DFT results

Formula, Space group, System, Functional, Result
Bi2Se3, "P21/m, No. 11", -, r2SCAN+D4, onset of the high-absorption region (α ≥ 10/μm) 1.728 eV; optical reflectivity at a wavelength of 589 nm 46.06 %; RI at 589 nm 5.034; extinction coefficient at 589 nm 0.961; RI at 193 nm 0.909; extinction coefficient at 193 nm 1.329
TaCoCu4, F-43m, -, PBEsol, mean atomic volume 12.0 Å3/atom
Mo7Ni, "Im-3m, No. 229", -, PET-OMat-S (machine-learned potential), incompressibility 236 GPa
Ta2NbSe4, "Pm, No. 6", -, PBEsol, formation enthalpy -0.84 eV/atom
PtIn2GeO6, R3, +1.2% uniaxial strain along [0001], HSE06, mean atomic volume 11.9 Å3/atom
TiTa, "Pmmn, No. 59", -, PBEsol, DOS within ~0.2 eV of E_F 1.413 states/eV per atom; modulus of rigidity (Hill average) 42.47 GPa; VRH Young's modulus 116.8 GPa; Hill-averaged Poisson ratio 0.375; isotropic aggregate V_P 4.369 km/s; transverse elastic wave velocity in the polycrystal 1.955 km/s
Pt3Al, "Pm-3m, No. 221", -1% biaxial strain in the (111) plane, optB88-vdW, mean atomic volume 15.0 Å3/atom
Ni4Rh5Zn, "P4/mmm, No. 123", -, LDA, DOS within ~0.2 eV of E_F 1.515 states/eV per atom